Calculated properties

LDA on r2SCAN+rVV10 geometries gives a free-standing (101) film of 6 cation layers cut from tetragonal (P42/nmc) HfO2 (indexed on a 3.6 × 3.6 × 5.2 Å cell, with 2 H2O taken up on each face, doped with 1 Al for Hf and 1 interstitial H per 45 Å² cell, dopants in the outermost cation layer at the face with the lower vacuum level before doping) (remark: not checked against measurements; the doped film is only metastable) a solution energy (taking up corundum and H2O and giving off monoclinic HfO2) of -0.306 eV per Al.